First-principles data

| crystal | theory | remark | d$_{min}$(Co–Si), adsorbate Co to surface Si [angstrom] | minimum Co(ads)-Co(surf) bond distance [angstrom] | d$_{min}$(C–Co), adsorbate C to surface Co [angstrom] | d$_{min}$(C–Si), adsorbate C to surface Si [angstrom] | d$_{min}$(O–Si), adsorbate O to surface Si [angstrom] | max. Co-C bond length (adsorbate) [angstrom] |
|---|---|---|---|---|---|---|---|---|
| Co(CH$_2$CHCH$_2$)(CO)$_3$ adsorbate on the Co/Si-terminated CoSi(100) facet | rev-vdW-DF2 | some starts fell apart, so it may be short-lived | 2.16 | 2.65 | 1.80 | 2.31 | 1.84 | 2.27 |